DFT results

[PBEsol on r²SCAN+rVV10 geometries] Sn-substituted anatase TiO2 (6 Sn on Ti sites per 8 formula units), SQS, no configurational averaging, zero stress, space group: C2/m, axes: ideal anatase cell, a ≤ b (remark: not checked against measurements): mean Born dynamical charge of oxygen in the a direction = -2.30 e, average Born dynamical charge of O along b = -2.30 e, ⟨Z*cc⟩ of O = -2.22 e
[PBEsol on r²SCAN+rVV10 geometries] Al-doped rutile TiO2 with 2 Al replacing Ti and 1 O vacancy per 8 formula units, lowest-energy arrangement considered, -1% biaxial epitaxial strain, (110) film, space group Cm, No. 8, ideal rutile axes ordered a ≤ b (remark: not checked against measurements): mean Born dynamical charge of oxygen in the a direction = -2.51 e, average Born dynamical charge of O along b = -2.51 e, ⟨Z*cc⟩ of O = -3.00 e
[PBEsol on r²SCAN+rVV10 geometries] Si-substituted anatase TiO2 (1 Si on Ti sites per 16 formula units), fully optimized at 0 GPa, space group P-4m2, anatase prototype axes, a ≤ b (remark: not checked against measurements): mean Born dynamical charge of oxygen in the a direction = -3.16 e, average Born dynamical charge of O along b = -3.16 e, ⟨Z*cc⟩ of O = -2.78 e
[PBEsol on r²SCAN+rVV10 geometries] Ba3Ti2O7 member of the Ruddlesden-Popper homologous series, (001) film at 0% biaxial strain, space group Fmm2, the ideal Ruddlesden-Popper cell's axes a ≤ b (remark: not checked against measurements): mean Born dynamical charge of oxygen in the a direction = -2.96 e, average Born dynamical charge of O along b = -2.96 e, ⟨Z*cc⟩ of O = -2.81 e
[PBEsol on r²SCAN+rVV10 geometries] Hf-substituted rutile TiO2 (1 Hf_Ti per 8-f.u. cell), C2/m phase in a (001) film, misfit strain um = 0%, referred to ideal rutile axes a ≤ b (remark: not checked against measurements): mean Born dynamical charge of oxygen in the a direction = -3.00 e, average Born dynamical charge of O along b = -3.00 e, ⟨Z*cc⟩ of O = -3.67 e
[PBEsol on r²SCAN+rVV10 geometries] Hf-substituted anatase TiO2 (1 Hf on Ti sites per 16 formula units), fully optimized at 0 GPa, space group P-4m2, anatase prototype axes, a ≤ b (remark: not checked against measurements): mean Born dynamical charge of oxygen in the a direction = -3.23 e, average Born dynamical charge of O along b = -3.23 e, ⟨Z*cc⟩ of O = -2.83 e
[PBEsol on r²SCAN+rVV10 geometries] (001) superlattice composed of the perovskites SrTiO3 and CaZrO3, 1 and 1 cation planes in turn, stress-free, space group Pc, pseudocubic axes a ≤ b (remark: not checked against measurements): mean Born dynamical charge of oxygen in the a direction = -2.81 e, average Born dynamical charge of O along b = -2.81 e, ⟨Z*cc⟩ of O = -2.86 e
[PBEsol on r²SCAN+rVV10 geometries] Ba2TiO4 member of the Ruddlesden-Popper homologous series, stress-free, space group Cmcm, the ideal Ruddlesden-Popper cell's axes a ≤ b (remark: not checked against measurements; functionals give different space groups): mean Born dynamical charge of oxygen in the a direction = -2.96 e, average Born dynamical charge of O along b = -2.96 e, ⟨Z*cc⟩ of O = -2.67 e
[PBEsol on r²SCAN+rVV10 geometries] Sn-substituted anatase TiO2 (5 Sn on Ti sites per 8 formula units), SQS, no configurational averaging, zero stress, space group: P2, axes: ideal anatase cell, a ≤ b (remark: not checked against measurements): mean Born dynamical charge of oxygen in the a direction = -2.41 e, average Born dynamical charge of O along b = -2.41 e, ⟨Z*cc⟩ of O = -2.28 e
[PBEsol on r²SCAN+rVV10 geometries] rutile TiO2/SnO2 (101) superlattice, 1 then 1 cation planes per repeat, zero-stress cell, Pc (No. 7), axes as in ideal rutile (remark: not checked against measurements): mean Born dynamical charge of oxygen in the a direction = -2.52 e, average Born dynamical charge of O along b = -2.57 e, ⟨Z*cc⟩ of O = -2.91 e
[PBEsol on r²SCAN+rVV10 geometries] perovskite SrZrO3, (111) film at +2% biaxial strain, space group P21/c, pseudocubic axes a ≤ b ≤ c (remark: not checked against measurements): mean Born dynamical charge of oxygen in the a direction = -2.82 e, average Born dynamical charge of O along b = -2.82 e, ⟨Z*cc⟩ of O = -2.80 e
[PBEsol on r²SCAN+rVV10 geometries] perovskite SrHfO3 with 1 Hf for Sr and 1 Sr vacancy in 8 formula units, lowest arrangement found, stress-free, space group Pmm2, pseudocubic axes a ≤ b ≤ c (remark: not checked against measurements): mean Born dynamical charge of oxygen in the a direction = -2.75 e, average Born dynamical charge of O along b = -2.65 e, ⟨Z*cc⟩ of O = -2.63 e
[PBEsol on r²SCAN+rVV10 geometries] rutile TiO2 with 1 Hf for Ti in 8 formula units, (101) film clamped to the lattice of MoO2, space group P1, the ideal rutile cell's axes (remark: not checked against measurements; for one orientation of the dopants): mean Born dynamical charge of oxygen in the a direction = -2.65 e, average Born dynamical charge of O along b = -2.81 e, ⟨Z*cc⟩ of O = -3.63 e
[PBEsol on r²SCAN+rVV10 geometries] TiO2 (anatase, 16 f.u.) with Al on 1 of the Ti sites and F on 1 of the O sites, stress-free Pm cell, most stable ordering found, in the frame of the ideal anatase cell with a ≤ b (remark: not checked against measurements): mean Born dynamical charge of oxygen in the a direction = -3.09 e, average Born dynamical charge of O along b = -3.21 e, ⟨Z*cc⟩ of O = -2.74 e, mean Born dynamical charge of fluorine in the a direction = -2.24 e, average Born dynamical charge of F along b = -0.87 e, ⟨Z*cc⟩ of F = -1.60 e
[PBEsol on r²SCAN+rVV10 geometries] anatase TiO2:Sc,H (1 Sc replacing Ti, 1 interstitial H, 16-formula-unit cell), stress-free Pm cell, most stable ordering found, in the frame of the ideal anatase cell with a ≤ b (remark: not checked against measurements): mean Born dynamical charge of oxygen in the a direction = -3.21 e, average Born dynamical charge of O along b = -3.09 e, ⟨Z*cc⟩ of O = -2.77 e, mean Born dynamical charge of hydrogen in the a direction = 0.67 e, average Born dynamical charge of H along b = 0.53 e, ⟨Z*cc⟩ of H = 0.41 e
[PBEsol on r²SCAN+rVV10 geometries] calcium-doped TiO2 anatase (1 Ca in place of titanium and 1 vacant oxygen site in 16 formula units), stress-free Pm cell, most stable ordering found, in the frame of the ideal anatase cell with a ≤ b (remark: not checked against measurements; functionals give different space groups): mean Born dynamical charge of oxygen in the a direction = -2.99 e, average Born dynamical charge of O along b = -3.15 e, ⟨Z*cc⟩ of O = -2.77 e
[PBEsol on r²SCAN+rVV10 geometries] Ge-substituted anatase TiO2 (7 Ge on Ti sites per 8 formula units), SQS, no configurational averaging, zero stress, space group: P-42m, axes: ideal anatase cell, a ≤ b (remark: not checked against measurements): mean Born dynamical charge of oxygen in the a direction = -2.21 e, average Born dynamical charge of O along b = -2.21 e, ⟨Z*cc⟩ of O = -2.07 e
[PBEsol on r²SCAN+rVV10 geometries] rutile TiO2 with 2 La for Ti and 2 Cl for O in 8 formula units, lowest arrangement found, stress-free, space group P1, the ideal rutile cell's axes a ≤ b (remark: not checked against measurements; the rutile cell is probably only metastable; the rutile cell is partly reconstructed): mean Born dynamical charge of oxygen in the a direction = -2.61 e, average Born dynamical charge of O along b = -2.61 e, ⟨Z*cc⟩ of O = -2.89 e, mean Born dynamical charge of chlorine in the a direction = -1.18 e, average Born dynamical charge of Cl along b = -1.18 e, ⟨Z*cc⟩ of Cl = -1.57 e
[PBEsol on r²SCAN+rVV10 geometries] Al-doped rutile TiO2 with 2 Al replacing Ti and 1 O vacancy per 12 formula units, most stable configuration found, fully relaxed, Pm symmetry, ideal rutile axes, a ≤ b (remark: not checked against measurements): mean Born dynamical charge of oxygen in the a direction = -2.73 e, average Born dynamical charge of O along b = -2.73 e, ⟨Z*cc⟩ of O = -3.35 e
[PBEsol on r²SCAN+rVV10 geometries] perovskite phase of SrHfO3, P21/m phase, (001) film, biaxial strain of -2%, a ≤ b in pseudocubic notation (remark: not checked against measurements): mean Born dynamical charge of oxygen in the a direction = -2.74 e, average Born dynamical charge of O along b = -2.74 e, ⟨Z*cc⟩ of O = -2.74 e
[PBEsol on r²SCAN+rVV10 geometries] perovskite phase of CaTiO3, (110) film at +2% biaxial strain, space group Pna21, pseudocubic axes a ≤ b (remark: not checked against measurements): mean Born dynamical charge of oxygen in the a direction = -3.10 e, average Born dynamical charge of O along b = -3.10 e, ⟨Z*cc⟩ of O = -2.91 e
[PBEsol on r²SCAN+rVV10 geometries] perovskite phase of BaTiO3, (001) thin film with in-plane lattice fixed to that of SrRuO3, P4mm structure, pseudocubic frame with a ≤ b (remark: not checked against measurements): mean Born dynamical charge of oxygen in the a direction = -3.24 e, average Born dynamical charge of O along b = -3.24 e, ⟨Z*cc⟩ of O = -2.64 e
[PBEsol on r²SCAN+rVV10 geometries] perovskite SrTiO3 with 1 La for Sr and 1 Al for Ti in 4 formula units, lowest arrangement found, (111) film at 0% biaxial strain, space group P1, pseudocubic axes a ≤ b ≤ c (remark: not checked against measurements; for one orientation of the dopants): mean Born dynamical charge of oxygen in the a direction = -2.90 e, average Born dynamical charge of O along b = -2.97 e, ⟨Z*cc⟩ of O = -2.97 e
[PBEsol on r²SCAN+rVV10 geometries] Ba3Zr2O7 member of the Ruddlesden-Popper homologous series, (001) film at +2% biaxial strain, space group Cmcm, the ideal Ruddlesden-Popper cell's axes a ≤ b (remark: not checked against measurements): mean Born dynamical charge of oxygen in the a direction = -2.78 e, average Born dynamical charge of O along b = -2.78 e, ⟨Z*cc⟩ of O = -2.89 e